formula & symmetry & case & functional & remark & migration volume (positive if pressure raises the barrier) [Å^3] & strain derivative of the migration barrier for biaxial strain in the (001) plane (tensile positive) [meV/%] & change in migration barrier per unit tensile strain, uniaxial stress along [100] [meV/%] \\
\hline
ordered Hf$_{0.5}$Zr$_{0.5}$O$_{2}$ & Pc, No. 7 & S$_{i}$ diffusion, an ordered alloy, path: the lowest for long-range travel along one line, charge +2 & DFT-PBEsol & a rival form or path lies close; not checked against measurements & 7.2 & -248 & -110 \\